At the r²SCANh level, TiSn2HfS8 [C2/m] ((001) in-plane biaxial strain of +2.4%) shows a calculated Eg^dir of 0.825 eV.
According to evGW0@r²SCAN, ZnTl2F4 [I4/mmm] has a calculated Eg^dir of 6.285 eV.
According to r²SCAN+SOC, β-TaNO [P21/c] (at 20 GPa) has an average electron effective mass of 0.73 m0.
At the PBEsol level, RhSc2Mg [P4/mmm] shows an enthalpy of formation of -0.5 eV per atom.
At the mTASK level, HgCdS2 [Pna21] ((001) in-plane biaxial strain of -0.75%) shows a calculated Eg^dir of 1.635 eV.
According to PBEsol, NiFe2W [P4/mmm] ((001) in-plane biaxial strain of +0.8%) has a mean in-plane normal stress in the tension-positive convention of 2.520 GPa.
At the TASK level, HfSrGe2O6 [F-43m] (same cell size and shape as SrHfPb2O6) (remark: doubtful) shows an average electron effective mass of 0.46 m0.
According to vdW-DF3-opt2, V3B2 [P4/mbm] has a calculated electronic band gap of 0.0 eV. When V3B2 (P4/mbm) is measured, the band gap is 0 eV (metallic, no gap).
At the PET-OMat-S (machine-learned potential) level, InAl7As7Bi [Cm] shows an enthalpy of formation of -0.4 eV per atom.
According to r2SCAN, CdZn4O5 [I4/mmm] has an average electron effective mass of 0.19 m0.
According to PBEsol, GaNaAsH [P63mc] (same cell size and shape as NaGaPH) has a median photon energy of the optical transitions of 4.198 eV.
According to PBEsol, molybdenum mononitride (MoN) [Pnma] (-0.8% [001] uniaxial strain) has a DOS near EF (about ±0.2 eV) of 0.417 states/eV per atom, a strain-induced change in total energy of 0.856 meV atom⁻¹ and a tension-positive uniaxial stress of -3.604 GPa.